First-principles data

With r2SCAN+rVV10//rev-vdW-DF2, we obtain for the reaction IrCl(CO)3* → Ir(CO)3* + Cl* on Si-terminated IrSi(011) (axes b < a < c) precovered with 19.1 Ir per nm² (1.57 nm² cell) (remark: the same calculation in rev-vdW-DF2 missed its lab check on clean surfaces' barriers; an adsorbed state may be short-lived; it may split as it lands; the top lies below the separated reactants or products) a forward barrier Ea,fwd, referenced to the adsorbed reactant of -0.02 eV.
With rev-vdW-DF2, we obtain for Zr(C2H4)Cl3 adsorbed on Al-terminated D023-ZrAl3(110) an adsorbate Zr–H bond length of 2.25 Å and a max. Zr-Cl bond length (adsorbate) of 2.56 Å.
With PBEsol + harmonic transition-state theory on rescaled r2SCAN geometries and vibrations, we obtain for N diffusing interstitially in CoSi (cobalt monosilicide) [P2₁3] (N₂ atmosphere at 1 bar, treated as a dilute solid solution with no compound precipitation) (remark: not checked against measurements) a base-10 logarithm of the permeability in atoms per meter per second at 100 °C of -30.7, a base-10 logarithm of the permeability in atoms per meter per second at 400 °C of -9.1 and a base-10 logarithm of the permeability in atoms per meter per second at 800 °C of 0.9.
With r2SCAN+rVV10, we obtain for the band of the S-C stretch of CH2 bonded to C and S (one mode per cell) at the reacting site after the step OH* + EtSH → SEt* + H2O on hydroxylated monoclinic HfO2(-111), with 2.3 terminal OH and 2.3 bridging OH per nm² (1.3 nm² cell) (remark: such values missed their lab check in r2SCAN+rVV10; the product may have lower forms) an ω_harm of 664 cm-1 and a harmonic vibrational frequency upon H-to-D isotopic substitution of 616 cm-1.
With r2SCAN on r2SCAN+rVV10 geometries, we obtain for a surface W atom (bonded to H, O and 10 W, and to S of the adsorbate; 1.1 Å below the adsorbate-free surface's top heavy atom) beside the adsorbed product of the step H2S → SH* + H* (H2S dissociates at a bond to H) on W(110)-(2×1) with 0.5 ML of O in threefold hollow sites (coverage 0.88 × 10¹⁴ cm⁻²) (remark: the product may have lower forms) a ground-state partial charge on W from Bader analysis of 0.66 e and a Bader atomic charge q(W) in the core-hole final state, hole charge counted of 0.10 e.
Calculations on the Pt interstitial in Si (elemental silicon) (N↑ − N↓ equivalent to 1 μB at q = +1 and 0 μB at q = 0) with r²SCAN (remark: one charge would lose its carrier to a band; depends on the cell's size; from an extrapolated curve; such barriers missed their lab check, and real ones can be far lower) yield an Eb,p (classical, CC diagram, q = 0 before capture) of 0.08 eV.
With ωB97X-D3(BJ), we obtain for the gas-phase reaction MoOCl₃ + HCOOH → MoO(HCOO)Cl₂ + HCl an activation entropy at 298 K and 1 bar relative to the separated reactants on the doublet surface of -189.6 J/(mol K) and a ΔE_ZPE (doublet TS minus separated reactants) of -5.7 kJ mol⁻¹.
Calculations on the Be-In pair (Be_Ga–In_Ga) in monoclinic gallium sesquioxide (charge 0, spin 1/2, on the Ga site with 4 O at a mean 1.84 Å and the Ga site with 6 O at a mean 2.00 Å, about C1 symmetry, nucleus: O with 3 Ga at 1.83 to 1.95 Å, 2.96 Å from the atom with the most spin) with DD-PBE0 on HSE06 geometries yield an isotropic part of the ¹⁷O hyperfine tensor of -3.38 MHz, an anisotropic part b of the ¹⁷O hyperfine interaction (A∥ = a_iso + 2b) of -3.07 MHz, an oxygen-17 quadrupole coupling constant (QCC) of 5.21 MHz and a Voronoi spin population of the atom of 0.015 electrons.